wurtz-stannite Cu2MgSiSe4, Cr_Mg center by DD-RSH-CAM -> mean phonon energy (hole capture at charge -1) 36 meV